Computed values

[GGA-PBEsol] TiNiGe2 (Pmn2_1), (100)-oriented surface, 7.7 Å film: work function = 4.36 eV
[rev-vdW-DF2] CuSnO2 (P4mm), atomically thin sheet, 2 layers (remark: doubtful): work function = 5.41 eV
[GGA-PBE] TiRuSi, (001) slab, about 7 Å thick (on the ordered crystal's own axes), with C for the outermost Si: work function = 3.15 eV
[r²SCAN] ordered W0.8Mo0.2 (Fmmm), (010)-oriented surface, 9.0 Å film: work function = 4.85 eV
[GGA-PBEsol] BaMn2P2 (I4/mmm), (101)-oriented surface, 10.8 Å film: work function = 3.96 eV
[DFT-LDA] ordered Ba0.5Sr0.5Si2 (I-4m2), (100)-oriented surface, 9.0 Å film: work function = 3.20 eV
[GGA-PBEsol] InSb (indium monoantimonide) (Imm2), (100)-oriented surface, 11.2 Å film: work function = 4.20 eV; vs expt.: InSb (F-43m): work function = 4.77 eV (300 K, photoelectric emission)
[PBE+D3(BJ)] HfSeTe (P3m1), atomically thin sheet, 1 layer: work function = 4.78 eV
[GGA-PBEsol] PtPdGeSi (Pmc2_1), (010)-oriented surface, 12.2 Å film: work function = 4.36 eV
[GGA-PBE] fcc titanium, (110)-oriented surface, 5.7 Å film: work function = 3.34 eV; vs expt.: Ti (P63/mmc): work function = 4.1 eV (approximate value, photoelectric threshold)
[revPBE+D3(BJ)] Mg3Au (P6_3/mmc), (0001)-oriented surface, 17.0 Å film: work function = 3.18 eV
[DFT-LDA] Ag3Sn (Pmmn), (100)-oriented surface, 9.5 Å film: work function = 4.83 eV
[GGA-PBE] Na4IrO4 (I4/m), (001)-oriented surface, 9.4 Å film: work function = 3.21 eV
[GGA-PBEsol] MoCo2B4, (001) film, about 12 Å thick: work function = 5.15 eV
[GGA-PBEsol] B20 ruthenium monosilicide, (001)-oriented surface, 7.1 Å film: work function = 4.78 eV
[GGA-PBEsol] Si3C, (11-20) slab, about 8 Å thick: work function = 4.68 eV